crystal; system; functional; remark; W 4f7/2 BE (vs. EF, one-point calibration to experiment) [eV]; EB(W 4f7/2) − EB(substrate W 4f7/2) [eV]
W(110), with half a layer of O in threefold hollows (2×1); "surface W atom (bonded to O and 10 W, and to O and Mo of the adsorbate; 1.2 Å below the adsorbate-free surface's top heavy atom) beside reacted MoO2Cl2 (split into ClMoO2 (on W) and Cl (on W)), coverage 0.88 per nm²"; RPBE ΔSCF on r2SCAN+rVV10 geometries; "its lab check passed, but had no case like this; other products may be lower"; 31.48; 0.09